{"formula": "tetragonal Pd5ScSi", "sg": "No. 123", "case": "nickel-on-silicon substitution, 1 in 4", "xc": "r2SCAN+rVV10", "density of states within about 0.4 eV of the Fermi level [states/eV per atom]": 0.448, "spin polarisation near the Fermi level [%]": -19.08, "net spin moment of the cell [μB]": 1.301, "largest spin moment on one atom [μB]": 0.997}
{"formula": "monoclinic ZrTe3 (zirconium tritelluride)", "sg": "No. 11", "xc": "rVV10", "density of states within about 0.4 eV of the Fermi level [states/eV per atom]": 0.338}
{"formula": "La2Au2Ga", "sg": "P4/mbm", "case": "Lu substituting for La, 1 in 12", "xc": "DFT-PBEsol", "density of states within about 0.4 eV of the Fermi level [states/eV per atom]": 0.691}
{"formula": "cubic Ni3Se4V", "sg": "No. 215", "case": "platinum-on-nickel substitution, 1 in 12", "xc": "DFT-r2SCAN", "density of states within about 0.4 eV of the Fermi level [states/eV per atom]": 0.833}
{"formula": "Mg3Al", "sg": "Fmmm", "xc": "DFT-PBEsol", "remark": "doubtful: it relaxed to a cell whose proportions differ from the given one's by over 8%", "density of states within about 0.4 eV of the Fermi level [states/eV per atom]": 0.404}
{"formula": "monoclinic Pt3Ti2Zn", "sg": "No. 12", "xc": "DFT-r2SCAN", "density of states within about 0.4 eV of the Fermi level [states/eV per atom]": 0.509, "spin polarisation near the Fermi level [%]": 15.71, "largest spin moment on one atom [μB]": 0.827}
{"formula": "tetragonal Ge3Si3VW2", "sg": "No. 107", "case": "indium-on-germanium substitution (next to 1 Ge, 4 Si, 1 V and 4 W), 1 in 12", "xc": "GAM", "density of states within about 0.4 eV of the Fermi level [states/eV per atom]": 0.307}
{"formula": "tetragonal FeMnNi3Pd3", "sg": "No. 99", "xc": "DFT (LDA)", "density of states within about 0.4 eV of the Fermi level [states/eV per atom]": 0.949, "spin polarisation near the Fermi level [%]": -26.94, "largest spin moment on one atom [μB]": 3.518}
{"formula": "tetragonal GeNi3Se4", "sg": "No. 121", "case": "neutral missing nickel atom (site 2 of 2), 32-atom cell", "xc": "DFT (LDA)", "density of states within about 0.4 eV of the Fermi level [states/eV per atom]": 0.815}
{"formula": "cubic AgNb6Pt", "sg": "No. 200", "case": "gold-on-silver substitution, 1 in 4", "xc": "DFT (LDA)", "density of states within about 0.4 eV of the Fermi level [states/eV per atom]": 1.083}
{"formula": "La3Ti4O12", "sg": "Amm2", "case": "neutral La vacancy (site 3 of 3), 38-atom cell", "xc": "DFT-HSE06", "density of states within about 0.4 eV of the Fermi level [states/eV per atom]": 0.356}
{"formula": "monoclinic C9GeMo2Si6W2", "sg": "No. 8", "case": "far pair", "xc": "DFT-PBEsol", "density of states within about 0.4 eV of the Fermi level [states/eV per atom]": 0.401}
{"formula": "orthorhombic As2CaCu2", "sg": "No. 67", "case": "silver-on-copper substitution (5-fold site), 1 in 12", "xc": "DFT-HSE06", "density of states within about 0.4 eV of the Fermi level [states/eV per atom]": 0.199}
{"formula": "LaCu2Sb2", "sg": "Cmme", "case": "Bi substituting for Sb (4-fold site), 1 in 12", "xc": "r2SCAN+SOC", "density of states within about 0.4 eV of the Fermi level [states/eV per atom]": 0.274}
{"formula": "rhombohedral C5Si4W", "sg": "No. 160", "case": "phosphorus-on-carbon substitution (site 1 of 5), 6.67% P", "xc": "DFT-r2SCAN", "density of states within about 0.4 eV of the Fermi level [states/eV per atom]": 0.210}
{"formula": "hexagonal BNbNi", "sg": "No. 189", "case": "cobalt-on-nickel substitution, 1 in 9", "xc": "vdW-DF2", "density of states within about 0.4 eV of the Fermi level [states/eV per atom]": 0.613, "spin polarisation near the Fermi level [%]": -2.37, "net spin moment of the cell [μB]": 0.919, "largest spin moment on one atom [μB]": 0.679}
{"formula": "hexagonal CN5Nb4Ta2", "sg": "No. 187", "xc": "DFT-HSE06", "density of states within about 0.4 eV of the Fermi level [states/eV per atom]": 0.217}
{"formula": "Ba6GaSb2", "sg": "P31m", "case": "neutral H interstitial, 27-atom cell", "xc": "r2SCAN+SOC", "density of states within about 0.4 eV of the Fermi level [states/eV per atom]": 0.754}
{"formula": "orthorhombic GaInNSb", "sg": "No. 31", "case": "silicon-on-nitrogen substitution, 1 in 8", "xc": "DFT-r2SCAN", "density of states within about 0.4 eV of the Fermi level [states/eV per atom]": 0.099}
{"formula": "monoclinic Hf5N6Ti", "sg": "No. 10", "case": "neutral titanium-on-hafnium antisite defect (site 3 of 3), 24-atom cell", "xc": "DFT-PBEsol", "density of states within about 0.4 eV of the Fermi level [states/eV per atom]": 0.341}
{"formula": "Mn2Ga3", "sg": "P4/m", "case": "Pb substituting for Ga (next to 8 Ga and 4 Mn), 1 in 18", "xc": "r2SCAN+rVV10", "density of states within about 0.4 eV of the Fermi level [states/eV per atom]": 0.470, "spin polarisation near the Fermi level [%]": -12.79, "net spin moment of the cell [μB]": 39.22, "largest spin moment on one atom [μB]": 3.591}
{"formula": "Heusler Co2FeSi", "case": "ruthenium-on-cobalt substitution, 1 in 16", "xc": "DFT-PBEsol", "density of states within about 0.4 eV of the Fermi level [states/eV per atom]": 1.018, "spin polarisation near the Fermi level [%]": -63.20, "largest spin moment on one atom [μB]": 2.753}
{"formula": "tetragonal Hf3Ru2Ta", "sg": "No. 123", "case": "tungsten-on-hafnium substitution (13-fold site), 1 in 12", "xc": "DFT-r2SCAN", "density of states within about 0.4 eV of the Fermi level [states/eV per atom]": 0.566}
{"formula": "tetragonal AuCa2Ge4Ir3", "sg": "No. 115", "xc": "DFT-r2SCAN", "density of states within about 0.4 eV of the Fermi level [states/eV per atom]": 0.530}